{"compound": "Sr2RuZnO6", "space_group": "C2/m", "system": "K substituting for Sr, 1 in 8", "method": "r²SCAN", "largest local magnetic moment (spin contribution) [Bohr magnetons]": 1.060}
{"compound": "LaAu2ZnAl", "space_group": "I-4m2", "method": "GGA-PBEsol", "electronic density of states near the Fermi level (within about 0.2 eV) [states/eV per atom]": 0.672}
{"compound": "Ru2PtAl3", "space_group": "Cmmm", "method": "r²SCAN", "lattice constant a [Å]": 4.188, "b-axis length [Å]": 12.60, "lattice parameter c [Å]": 3.064, "mass density [g/cm³]": 9.822, "average distance from each atom to its closest neighbor [Å]": 2.570, "shortest interatomic distance [Å]": 2.558}
{"compound": "BaMgPdAl", "space_group": "R3m", "method": "GGA-PBEsol", "calculated E_gap [eV]": 0.00}